Calculated properties

At the PBEsol level, RbKInSb in P-6m2 shows a cell volume per atom of 37.5 Å³/atom. According to PET-MAD-S 1.6 (machine-learned potential), HgCdSTe in P3m1, #156 (under biaxial strain of +0.5% in the (11-20) plane) has a cell volume per atom of 30.4 Å³/atom.